[rev-vdW-DF2] reaction Rh(EtCp)(chd)* + O* → Rh(cyclo[C(CHCH3)CHCHCHCH])(chd)* + OH* on Rh(100), chd: 1,3-cyclohexadiene (remark: this method puts whole depositions too far uphill; a bond is so stretched that an adsorbate may be little more than its pieces; an adsorbate's ring lies on the surface, and has nearly left its metal): energy of reaction with all species adsorbed separately = -3.20 eV
[rev-vdW-DF2] the reaction CO* → C* + O* on Ir(100) (remark: not checked against measurements): energy of reaction with all species adsorbed separately = 0.70 eV